Simulation summary

When the second transition state in the aqueous cleavage of the B-O bond of B(OH)2-OSi(OH)3 (a cluster model of borosilicate glass) by F⁻ (6 further explicit waters, etchant at 1 mol/L, associative path; at this point: B-O breaks) is calculated with ωB97M-V/SMD//B3LYP-D4, the B-O Wiberg bond order (bond to the leaving group) is 0.17, the intrinsic atomic orbital charge on the central B is 0.98 e and the intrinsic atomic orbital charge on the leaving O is -1.01 e.